Computed values

Calculations on CaRhAs (space group I41md, tetragonal) with DFT (r2SCAN) yield a Ca 3d partial density of states at the Fermi level per eV per Ca atom of 0.23, a Rh 4d partial density of states at the Fermi level per eV per Rh atom of 0.73, an As 4s partial density of states at the Fermi level per eV per As atom of 0.025 and an As 4p partial density of states at the Fermi level per eV per As atom of 0.47.

Calculations on HfVN (space group P4/nmm, tetragonal) with DFT (r2SCAN) yield a Hf 5d partial density of states at the Fermi level per eV per Hf atom of 0.25, a V 3d partial density of states at the Fermi level per eV per V atom of 0.62 and a N 2p partial density of states at the Fermi level per eV per N atom of 0.074.

Calculations on PbCl3F4 (space group P-1, triclinic) with r²SCAN+rVV10 yield a Pb 6s partial density of states at the Fermi level per eV per Pb atom of 0.10, a Pb 6p partial density of states at the Fermi level per eV per Pb atom of 0.004, a Cl 3p partial density of states at the Fermi level per eV per Cl atom of 0.43 and a F 2p partial density of states at the Fermi level per eV per F atom of 0.027.

With DFT (r2SCAN), we obtain for ScNi4Au (space group F-43m, cubic) a Sc 3d partial density of states at the Fermi level per eV per Sc atom of 0.50, a Ni 3d partial density of states at the Fermi level per eV per Ni atom of 0.97 and an Au 5d partial density of states at the Fermi level per eV per Au atom of 0.096.